First-principles data

- Mo13Se25 [R3, #146]: DFT (r2SCAN) incompressibility 34 GPa
- WNi8Sb [R-3m, #166]: DFT (r2SCAN) E_form 0.0 eV atom⁻¹
- HfPO3N [P4_1, #76]: DFT (r2SCAN) mass per unit volume 7.73 g/cm^3, formation energy ΔEcp relative to the most competing phases 152 meV/atom, cohesive energy of the solid 6.30 eV atom⁻¹
- CuSiO3 [P6_3/m, #176]: r²SCAN+U+rVV10 (remark: the magnetic order is undecided) net magnetic moment μ 0.0 μB per atom
- OsIr3 [P63/mmc]: DFT (r2SCAN) net magnetic moment μ 0.0 μB per atom
- La3Y2Al3O12 (211) surface [Ia-3d, #230]: DFT (PBEsol) (remark: may be polar) surface energy σ 1.6 J/m²
- ZnW6O12 [R-3, #148]: hybrid DFT (HSE06) computed minimum direct band gap 2.09 eV
- LiGe10MoTe8Se4 [P3m1, #156]: r²SCAN+rVV10 (remark: the magnetic order is undecided) maximum local magnetic moment 2.21 μB, magnetization 0.06 T, energy change from FM to the most stable non-FM ordering -0.6 meV per magnetic atom
- WMnIr2 [Pmma, #51]: DFT (r2SCAN) mass per unit volume 18.03 g/cm^3, formation energy ΔEcp relative to the most competing phases 50 meV/atom, cohesive energy of the solid 6.70 eV atom⁻¹, DOS(EF) 0.70 per eV per atom
- InCl [Pa-3]: r²SCAN+rVV10 net magnetic moment μ 0.0 μB per atom
- SiSe [Cmc2_1, #36]: hybrid DFT (HSE06) computed minimum direct band gap 1.76 eV, computed electronic band gap Eg with SOC included 1.75 eV
- Rb2KVSe3S [Pnma]: r²SCAN+rVV10 net magnetic moment μ 0.0 μB per atom
- Lu2RuAl [Amm2, #38]: DFT (r2SCAN) E_form -0.4 eV atom⁻¹
- V13O31 [P-6, #174]: r²SCAN+D4 mass per unit volume 3.13 g/cm^3, formation energy ΔEcp relative to the most competing phases 61 meV/atom, DOS(EF) 0.20 per eV per atom
- K2BaV2(PO4)4 [C2/m, #12]: r²SCAN+U energy to create one oxygen vacancy on a crystal facet 4.53 eV
- AgNb3S6 [P6_3/mcm, #193]: DFT (r2SCAN) net magnetic moment μ 0.0 μB per atom
- YCuMg3S5 [C2/m, #12]: r²SCAN+U, scaled to measurement Mn²⁺ emission energy (r2SCAN+U) 1.82 eV
- HfAu [P4/nmm, #129]: DFT (r2SCAN) mass per unit volume 16.17 g/cm^3, formation energy ΔEcp relative to the most competing phases -24 meV/atom, cohesive energy of the solid 5.48 eV atom⁻¹, DOS(EF) 0.47 per eV per atom
- Li3Ti8N12 [Cmmm, #65]: DFT (r2SCAN) net magnetic moment μ 0.0 μB per atom
- Rb3TlCu2Nb2O2Te6 [P2_1, #4]: DFT (r2SCAN) incompressibility 16 GPa
- rutile-type ZrO2 [P4_2/mnm, #136]: DFT (r2SCAN) E_form -3.7 eV atom⁻¹ [experimental value: ZrO2 (monoclinic, P21/c): formation enthalpy = -1100.6 kJ/mol (298 K)]
- EuLu6ZrMo12O48 [P1, #1]: PBE0 computed minimum direct band gap 1.85 eV, mass per unit volume 3.85 g/cm^3, formation energy ΔEcp relative to the most competing phases 1 meV/atom
- ScMo3B8 [Fmmm], (021) surface: DFT (r2SCAN) WF 4.5 eV
- V2O5 (40-1) surface [C2/m, #12]: r²SCAN+U+rVV10 surface energy σ 0.5 J/m²
- Ta2BSb [Cmcm, #63]: DFT (r2SCAN) E_form -0.4 eV atom⁻¹
- Ti3VIr2O (211) surface [Fd-3m, #227]: DFT (r2SCAN) surface energy σ 2.5 J/m²
- TiSiO4 [I41/amd]: r²SCAN+U rigidity modulus 108 GPa, modulus of elasticity 284 GPa
- Be6BN4 [P-3m1]: DFT (r2SCAN) E_form -0.8 eV atom⁻¹
- Lu2PaNbO8 [I-4, #82], ion: O, by: vacancy, directions: 3: HSE06 (on a learned potential's structures, which DFT didn't relax again where its forces were small, with any size correction from that potential's own relaxations, and in HSE06's lattice) Em(V_O) for 3D percolation (HSE06) 0.79 eV
- Zr4MoGe3 (111) surface [I4/mcm, #140]: DFT (r2SCAN) WF 3.9 eV
- ordered In0.5Ga0.5Te [R3m, #160]: hybrid DFT (HSE06) computed E_gap 1.1 eV
- CaCu3Al2 [Pnma, #62]: DFT (r2SCAN) E_form -0.3 eV atom⁻¹